First-principles data

| formula | system | method | remark | Bader charge of the Cu atom [e] | total Bader charge of the ligands [e] | outward displacement of the Cu atom [Å] | length of the Cu atom's shortest bond to the surface [Å] | number of the Cu atom's remaining bonds to the surface |
|---|---|---|---|---|---|---|---|---|
| adsorbate-free Cu2O(111) | top Cu atom (originally bonded to 1 O) carrying 1 Cl and 1 py (the surface has 1 H on its O atoms; py = pyridine), 1.24 nm² slab cell | r²SCAN+rVV10 | its electronic state is in doubt | 0.89 | -0.65 | 2.19 | 1.99 | 2 |